Computed values

Formula  Space group  Case  Theory  Hole effective mass m<sub>h</sub>* harmonically averaged over directions [m₀]  ΔE vs. the undeformed cell [meV atom⁻¹]  Uniaxial normal stress (compression negative) [GPa]
CaZn<sub>2</sub>P<sub>2</sub>  #164  -3% uniaxial strain parallel to [0001]  BLYP  0.262  6.447  -3.283